First-principles data

With HSE06 ΔSCF on r2SCAN+rVV10 geometries, we obtain for a surface Al atom (bonded to 3 O, and to Br of the adsorbate; 0.5 Å above the adsorbate-free surface's top heavy atom) beside reacted HBr (split into Br (on Al) and H (on O)) on pristine (0001) facet of α-phase Al2O3 (θ = 0.73 nm⁻²) (remark: its lab check passed, but had no case like this; other products may be lower) a core-level Al 2p3/2 binding-energy shift (relative to the substrate's own line) of 0.06 eV.
With ωB97M-V/SMD//B3LYP-D4, we obtain for Si–O scission by 2 HF(aq) in the Si(OH)3-OSi(OH)3 cluster representing SiO2 (associative mechanism, 3 additional explicit waters, preformed etchant complex at 1 mol/L) (remark: this method missed its lab check; the change with temperature is unreliable) a Gibbs energy barrier at 80 °C (largest rise from the reactants or any minimum reached first) of 63.4 kJ/mol and a log10 of the Eyring rate per bond in s⁻¹ (80 °C, 1 mol/L of preassociated etchant) of 3.5.
With ωB97M-V/SMD//B3LYP-D4, we obtain for the hydrolytic cleavage of the Si-Si bond of Si(OH)3-SiH3 in liquid water (cluster model for Si) (no further explicit waters, etchant at 1 mol/L, direct path with no adduct) (remark: this method missed its lab check; the change with temperature is unreliable) a Gibbs energy barrier at 80 °C (largest rise from the reactants or any minimum reached first) of 151.6 kJ/mol, a log10 of the Eyring rate per bond in s⁻¹ (80 °C, in pure water) of -9.5, a Gibbs energy barrier at 160 °C (largest rise from the reactants or any minimum reached first) of 158.6 kJ/mol and a log10 of the Eyring rate per bond in s⁻¹ (160 °C, in pure water) of -6.2.
Calculations on Ti_Hf in monoclinic hafnium dioxide (charge -1, spin 1/2, about C1 symmetry, nucleus: O with 1 Ti at 2.03 Å and 2 Hf at 2.03 to 2.09 Å, 2.03 Å from the atom with the most spin) with HSE yield a principal ¹⁷O hyperfine value (smallest in size) of 0.67 MHz, a principal ¹⁷O hyperfine value (middle in size) of 5.59 MHz, a principal ¹⁷O hyperfine value (largest in size) of 7.25 MHz and a core-polarization part of the isotropic ¹⁷O hyperfine coupling of -0.06 MHz.
With optB88-vdW//rev-vdW-DF2, we obtain for the surface step Ti(NH)I* + H* → Ti(NH)* + HI* on the N/Ti-terminated (100) face of TiN (remark: the same calculation in rev-vdW-DF2 missed its lab check; no saddle, and the path may rise further; the top lies below the separated reactants or products) an energy of the proposed path's top above the separately adsorbed reactants of 2.42 eV.
With HSE06 + Boltzmann transport with a constant mean free path, we obtain for CsCl-type RhBe (r2SCAN-relaxed structure) (remark: the same calculation in r2SCAN missed its lab check) an apparent carrier density from the size of the mean Hall coefficient at 295 K of 5.07 ×10²² cm⁻³ and a Hall mobility at 295 K per nm of mean free path of 1.98 cm²/(V s).
Calculations on NHN adsorbed on Mo(321) with rev-vdW-DF2 yield a shortest bond from adsorbate N to surface Mo of 2.09 Å, a N-N bond length within the adsorbate of 1.47 Å and a N-H bond length within the adsorbate of 1.03 Å.
With transition-state theory on optB88-vdW//r2SCAN+rVV10, we obtain for the reaction RuO4 → RuO3* + O* at a full inhibitor layer of ethanol (bound by EtOH → C2H5O* + ½ H2; 4.7 per nm²) on bare copper(111) (at a gas pressure of 10 Pa, in a 1.48 nm² simulation cell) (remark: not checked against measurements; from a constrained structure, not a true saddle; the inhibitors move aside, over an unknown barrier; the product can fall back, so it assumes a further step that takes 1 s; with estimated vibrations) a log10 of the net rate per site in s⁻¹, ignoring competing reactions (150 °C) of -2.9, a log10 of the net rate per site in s⁻¹, ignoring competing reactions (250 °C) of -2.2 and a log10 of the net rate per site in s⁻¹, ignoring competing reactions (350 °C) of -1.7.
Calculations on the dissociation of Ru(acac)3* into Ru(acac)2* and acac* on Ru(0001) with 5.0 preadsorbed H atoms per nm² (1.59 nm² cell, acac: acetylacetonate) with optB88-vdW//rev-vdW-DF2 (remark: the same calculation in rev-vdW-DF2 missed its lab check on clean surfaces' barriers; the search may have missed a lower arrangement of the layer; DFT didn't follow the whole path; the clean surface's value is doubtful) yield an energy of the transition state less that on the clean surface, both relative to the gas of 0.15 eV.
With HISS, we obtain for a Ga dangling bond (backed by three N) near the interface of SiO2 on GaN(1-100) (0.7 Å into the GaN from interface 2) (remark: one site in one model; one charge is only metastable; the same calculation in HSE06 failed its lab check on Si and SiC) a transition level above valence band of GaN (0/-1) of 4.35 eV.
Calculations on the P_Si–Ga_Si complex in quartz (silicon dioxide) (P3221) (charge -1, spin 1/2, about C1 symmetry, nucleus: O with 1 P at 1.54 Å and 1 Ga at 1.83 Å, 1.54 Å from the atom with the most spin) with HSE (remark: this charge is never the stable one) yield an isotropic ¹⁷O hyperfine coupling a of -16.5 MHz, an axial ¹⁷O hyperfine coupling b (A∥ = a + 2b) of -6.46 MHz, a quadrupole coupling eQVzz/h of ¹⁷O of -7.17 MHz, a field-gradient asymmetry η of 0.47, a net spin on the atom (in its Voronoi cell) of 0.036 electrons and a net s spin on the atom (in its PAW sphere) of 0.002 electrons.
Calculations on the band of the Al-N stretch of NH2 bonded to Al (mixed with the motion of the slab's own bonds; one mode per cell) at the reacting site after the step N-H* + MoO2Cl2 → N-MoO2Cl* + HCl on AlN(10-10), with one NH2 on each top Al and one H on each top N (0.9 nm² cell) with GGA-PBEsol (remark: not checked against measurements; the product may have lower forms; rough, from few k-points) yield an infrared intensity (per cell, summed over both in-plane directions) of 25 km/mol.
With scalar-relativistic r2SCAN, we obtain for the hydrogen–rhodium neutral-atom pair in isolation (positive sign corresponds to δ+ on Rh, lowest electronic state obtained) a dipole moment (0.6 Å apart) of 0.67 D, a dipole moment (0.7 Å apart) of 0.74 D, a dipole moment (0.8 Å apart) of 0.82 D, a dipole moment (0.9 Å apart) of 0.94 D, a dipole moment (1 Å apart) of 1.08 D and a dipole moment (1.1 Å apart) of 1.24 D.
Calculations on gaseous AlH3(NMe3) (name: trihydrido(trimethylamine)aluminium) with binary-encounter-Bethe (BEB) theory on Hartree-Fock orbitals with an ωB97M-V threshold (remark: not checked against measurements) yield a total electron-impact ionization cross section at 10 eV of 0.0898 Å², a total electron-impact ionization cross section at 12 eV of 0.971 Å², a total electron-impact ionization cross section at 15 eV of 2.45 Å², a total electron-impact ionization cross section at 20 eV of 5.66 Å², a total electron-impact ionization cross section at 30 eV of 10.3 Å² and a total electron-impact ionization cross section at 50 eV of 13.9 Å².
With rev-vdW-DF2, we obtain for solid Ca(C9H19N4)2 (C9H19N4 has SMILES CC(=CC(C)=NN(C)C)[N-]N(C)C) (molecular crystal, space group P21/c, Z = 4 in the primitive cell) (remark: this method missed its lab check on differences between like compounds; this functional's sublimation energies depend on the pseudopotentials) a static sublimation energy (no vibrations) of 145.3 kJ/mol, a sublimation enthalpy at 298 K (estimated as the static energy minus 2RT) of 140.3 kJ/mol, an energy to separate the crystal into unrelaxed molecules of 159.0 kJ/mol and an energy change of a free molecule on relaxing from its shape in the crystal of -13.7 kJ/mol.
With r²SCAN, we obtain for P at the Ru(0001)/Ta-terminated WC-type TaN(0001) coincidence interface (1.01 nm² of interface per solute atom, surface cell ratio 16:13, relative rotation 13.9°, residual TaN strain 2.2% / 2.2%) (remark: not checked against measurements; an idealized interface, with no sites tried inside the TaN) a segregation energy from a substitutional site in bulk Ru (negative if bound) (most stable site) of -1.52 eV.
Calculations on a near-interface carbon interstitial in SiO2/4H-SiC(11-20) (within the a-SiO2 film, 0.9 Å away from interface no. 1, (1 C, 2 Si)-coordinated at net charge +2, (1 C, 2 Si)-coordinated at net charge -2) with r²SCAN (remark: one site in one model; includes a wider rearrangement of the stack; the defect moves or rebonds away from this site; the same calculation in HSE06 missed its lab check) yield a transition level above valence band of 4H-SiC (0/-1) of 1.83 eV.
With r2SCAN-D4//ωB97X-D3(BJ), we obtain for the gas-phase reaction CH3CH2SH + SiH(NH2)3 → H2 + Si(NH2)3(SCH2CH3) (second reactant: a molecular model of a hydride on nitride; surface modeled: silicon nitride) (remark: not checked against measurements) an activation enthalpy at 298 K (from separated reactants, singlet path) of 126.5 kJ/mol.
Calculations on the copper–germanium neutral-atom pair in isolation (lowest state found, head-on (180° c.m. scattering), c.m. energies) with scalar-relativistic ωB97M-V (remark: not checked against measurements) yield a distance of closest approach (at 1000 eV) of 0.562 Å and a distance of closest approach (at 3000 eV) of 0.3925 Å.
Calculations on AlN in the NaCl (B1) structure containing 83.3% gallium on the metal sites (relaxed lattice parameters and positions (zero stress), one Ga40Al8N48 SQS, no configurational averaging) with GGA-PBEsol (remark: the same calculation in r2SCAN+rVV10 missed its lab check) yield an energy relative to the wurtzite phase of 773.0 meV per formula unit.
With ωB97X-D3(BJ), we obtain for gaseous ZrCl4(NMe3)⁺ (doublet, in loosely held pieces, cation of: tetrachloro(trimethylamine)zirconium) a Hirshfeld charge on the Zr atom of 0.65 e, a least positive Hirshfeld charge on one Cl atom of -0.15 e, a most positive Hirshfeld charge on one Cl atom of -0.10 e, a Hirshfeld spin population on the Zr atom of 0.00 and a Hirshfeld spin population on each Cl atom of 0.00.
With ωB97M-V/C-PCM//B3LYP-D4 with no outer waters, we obtain for the aqueous half-reaction [Ru(OH)3(H2O)3]⁺ + H⁺ + e⁻ ⇌ [Ru(OH)2(H2O)4]⁺ (remark: the same calculation in ωB97M-V/SMD missed its lab check) a standard reduction potential vs SHE of 1.12 V.
Calculations on Se_N in β-trisilicon tetranitride (3-fold Si-coordinated N site, mean distance 1.73 Å, total magnetic moment 1 μB for q = +2 and 0 μB for q = +1, metastable configuration for q = +1) with HISS (remark: this method missed its lab check) yield a transition level above valence band (+2/+1) of 0.66 eV and a transition level below conduction band (+2/+1) of 5.96 eV.
With ωB97X-D3(BJ), we obtain for gaseous ZrMeCl⁺ (doublet, cation of: chloro(methyl)zirconium) a zero-point energy of 0.945 eV, a lowest harmonic wavenumber of 85 cm-1 and a highest harmonic wavenumber of 3117 cm-1.